Simulation summary

AlCu in R-3m, No. 166, on the lattice of PtCu
functional: PBEsol
ab-plane ρ × λ: 7.537 10⁻¹⁶ Ω m²
ρλ figure of merit for c-axis transport: 9.753 10⁻¹⁶ Ω m²